Computed values

When YPdGa [P-6m2, no. 187] is calculated with r2SCAN, the bulk resistivity times mean free path along the axis where the product is largest is 11.8 ×10⁻¹⁶ Ω m². When YbV4O8 [P2_1/c, no. 14] is calculated with r2SCAN+U, the bulk resistivity times mean free path along the axis where the product is largest is 575 ×10⁻¹⁶ Ω m² and the transport spin polarisation is 100 %. We ran r2SCAN on Sc3HfIr4 [I4/mmm, no. 139] and found that its bulk resistivity times mean free path along the axis where the product is largest is 44.5 ×10⁻¹⁶ Ω m². We ran r2SCAN on Sc3Pd4Ga2 [C2/m, no. 12] and found that its bulk resistivity times mean free path along the axis where the product is largest is 30.8 ×10⁻¹⁶ Ω m². When Ca3CuAu [C2/m, no. 12] is calculated with r2SCAN, the bulk resistivity times mean free path along the axis where the product is largest is 26.7 ×10⁻¹⁶ Ω m². We ran r2SCAN+rVV10 on Tl3Pb2CeTe6 [C2/m, no. 12] and found that its bulk resistivity times mean free path along the axis where the product is largest is 71.8 ×10⁻¹⁶ Ω m². When Pt3Ga2S2 [R-3m, no. 166] is calculated with r2SCAN, the bulk resistivity times mean free path along the axis where the product is largest is 28.0 ×10⁻¹⁶ Ω m². We ran r2SCAN on YNi3Si2 [P6_3/mmc, no. 194] and found that its bulk resistivity times mean free path along the axis where the product is largest is 24.1 ×10⁻¹⁶ Ω m². We ran r2SCAN on Sr2CaAg4Zn3 [P-4m2] and found that its bulk resistivity times mean free path along the axis where the product is largest is 23.6 ×10⁻¹⁶ Ω m². We ran r2SCAN+rVV10 on Ba8Bi3Sb2 [Cmmm, no. 65] and found that its bulk resistivity times mean free path along the axis where the product is largest is 165 ×10⁻¹⁶ Ω m² and its transport spin polarisation is 76 %. We ran r2SCAN on SmCH [C2/m, no. 12] and found that its bulk resistivity times mean free path along the axis where the product is largest is 39.2 ×10⁻¹⁶ Ω m². When Hf6CP2 [P2_1/c, no. 14] is calculated with r2SCAN, the bulk resistivity times mean free path along the axis where the product is largest is 39.7 ×10⁻¹⁶ Ω m². We ran r2SCAN on Mg2Ti5C3 [R-3m, no. 166] and found that its bulk resistivity times mean free path along the axis where the product is largest is 73.1 ×10⁻¹⁶ Ω m². We ran r2SCAN on Sr2Pd3Au4 [Fmmm, no. 69] and found that its bulk resistivity times mean free path along the axis where the product is largest is 26.1 ×10⁻¹⁶ Ω m². When TiTaGeC [P-6m2, no. 187] is calculated with r2SCAN, the bulk resistivity times mean free path along the axis where the product is largest is 19.3 ×10⁻¹⁶ Ω m². We ran r2SCAN on HoCuSi [P63/mmc] and found that its bulk resistivity times mean free path along the axis where the product is largest is 42.8 ×10⁻¹⁶ Ω m². We ran r2SCAN on Pd8PtCu2 [C2/m, no. 12] and found that its bulk resistivity times mean free path along the axis where the product is largest is 11.7 ×10⁻¹⁶ Ω m² and its transport spin polarisation is 15 %. We ran r2SCAN on Ti3TaC [C2/m, no. 12] and found that its bulk resistivity times mean free path along the axis where the product is largest is 19.9 ×10⁻¹⁶ Ω m². When CuTaS2 [P6_3mc, no. 186] is calculated with r2SCAN, the bulk resistivity times mean free path along the axis where the product is largest is 751 ×10⁻¹⁶ Ω m². When Mg2ZnBi2 [Ibam] is calculated with r2SCAN+rVV10, the bulk resistivity times mean free path along the axis where the product is largest is 77.3 ×10⁻¹⁶ Ω m². We ran r2SCAN on Hf2AuB2 [Cmmm, no. 65] and found that its bulk resistivity times mean free path along the axis where the product is largest is 13.4 ×10⁻¹⁶ Ω m². When MgHf3Zn4 [Pmmm] is calculated with r2SCAN, the bulk resistivity times mean free path along the axis where the product is largest is 23.8 ×10⁻¹⁶ Ω m². We ran r2SCAN on Sc2PdAu [P4/mmm] and found that its bulk resistivity times mean free path along the axis where the product is largest is 8.62 ×10⁻¹⁶ Ω m². When La2YScO [P4/mmm, no. 123] is calculated with r2SCAN+rVV10, the bulk resistivity times mean free path along the axis where the product is largest is 16.4 ×10⁻¹⁶ Ω m². When Sc3NiPd2 [P-3m1, no. 164] is calculated with r2SCAN, the bulk resistivity times mean free path along the axis where the product is largest is 8.64 ×10⁻¹⁶ Ω m². When LaRhPdSn2 [P4/nmm] is calculated with r2SCAN, the bulk resistivity times mean free path along the axis where the product is largest is 32.3 ×10⁻¹⁶ Ω m². We ran r2SCAN on ordered LaSn2.5Ge0.5 [I4mm, no. 107] and found that its bulk resistivity times mean free path along the axis where the product is largest is 32.3 ×10⁻¹⁶ Ω m². We ran r2SCAN on Y2Rh2Sn3 [C2/m, no. 12] and found that its bulk resistivity times mean free path along the axis where the product is largest is 24.7 ×10⁻¹⁶ Ω m². We ran r2SCAN on V3GaN [Cmcm, no. 63] and found that its bulk resistivity times mean free path along the axis where the product is largest is 33.0 ×10⁻¹⁶ Ω m². When Y2RuGe [Amm2, no. 38] is calculated with r2SCAN, the bulk resistivity times mean free path along the axis where the product is largest is 39.1 ×10⁻¹⁶ Ω m². When Mo5Cr3 [Cmmm, no. 65] is calculated with r2SCAN, the bulk resistivity times mean free path along the axis where the product is largest is 9.94 ×10⁻¹⁶ Ω m² and the transport spin polarisation is -20 %. We ran r2SCAN on HfAu6Zn5 [P2/m, no. 10] and found that its bulk resistivity times mean free path along the axis where the product is largest is 24.3 ×10⁻¹⁶ Ω m².